Calculated properties

With r²SCAN, we obtain for Li2Cu3(SeO3)2(SeO4)2 (C2/c) a highest phonon frequency of 907 cm-1, a highest longitudinal phonon frequency at gamma of 907 cm-1, a mean phonon frequency of 379 cm-1, a Debye temperature of the mean phonon frequency of 727 K, a widest phonon gap of 61 cm-1 and a zero point energy of 70.5 meV/atom.